* wurtzite GaN (P63mc), vacancy of Ga next to interstitial F, charge -1, spin 1/2, about C1 symmetry: r2SCAN on HSE06 geometries integrated spin density summed over all F sites 0.03 electrons, integrated spin density summed over all Ga sites -0.02 electrons, integrated spin density summed over all N sites 0.99 electrons